At the DFT (LDA) level, a two-dimensional crystal of ScBiSb$_2$Se$_2$Te$_4$ (remark: doubtful) shows a VBM depth below vacuum of 5.69 eV.

At the PBE+D3(BJ) level, CsP$_2$BiSe$_6$ (P2$_1$) (remark: doubtful) shows a m$_h$* (harmonic average over directions) of 2.826 mₑ.

At the DFT-PBEsol level, the barium strontium zirconium oxide BaSrZr$_2$O$_6$ (Imm2) (remark: without LO-TO splitting) shows a highest optical phonon frequency at Γ of 785 cm^-1.

According to SevenNet-0 (machine-learned potential), the strontium titanium tin oxide Sr$_2$TiSnO$_6$ (I4/m) (+2% uniaxial strain parallel to [110]) has an E$_{strained}$ − E$_{unstrained}$ of 3.283 meV per atom and a stress along the uniaxial loading direction (positive for tension) of 3.976 GPa.

According to DFT-PBEsol, the Mn-Fe-Pd compound MnFePd$_6$ (P4/mmm) has a mean atomic volume of 14.1 Å3/atom.

According to PET-OMat-S (machine-learned potential), InNdLi2 (Fm-3m) (remark: not the ground state) has a formation enthalpy of -0.33 eV per atom.

At the DFT-PBE level, tetragonal BaTiO3 (P4mm) (-2% biaxial strain in the (001) plane) shows a theoretical minimum direct band gap of 2.571 eV. Experiment gives unstrained BaTiO3 (tetragonal, P4mm) a smallest direct gap of 3.05 eV (single crystal, 298 K, from k^2 extrapolation, optical absorption edge).

According to DFT (LDA), Sb$_8$Se$_3$Te (P3m1) (at the lattice parameters of Bi$_8$Se$_3$Te) (remark: doubtful) has a mean density of states in a window of roughly ±0.4 eV centred on E$_F$ of 0.470 states/eV per atom.